DFT results

- PbCd2ZnSe4 (Pm): SevenNet-l3i5 (machine-learned potential) (remark: without LO-TO splitting) highest optical phonon frequency at Γ 188 cm^-1
- NiAgCo3 (Cm): MACE-MPA-0 (machine-learned potential) (remark: without LO-TO splitting) highest optical phonon frequency at Γ 227 cm^-1
- InGa2AuP4 (P-42m): GFN1-xTB (tight binding) (remark: without LO-TO splitting) highest optical phonon frequency at Γ 337 cm^-1
- CaPt2ZnSn (P4/nmm): PET-OMat-S (machine-learned potential) (remark: without LO-TO splitting) highest optical phonon frequency at Γ 203 cm^-1